Computed values

At the r2SCAN with HSE06 band edges level, Mg_Y in YAl₇N₈ (space group Cm) (remark: further charges may be stable; Its formation energy is below zero at every Fermi level, so either the crystal takes up this defect in bulk, or a competing phase that would limit it isn't listed) shows a (0/-) thermodynamic transition level above the valence band edge of 0.89 eV and a (0/-) thermodynamic transition level below the conduction band edge of 3.64 eV.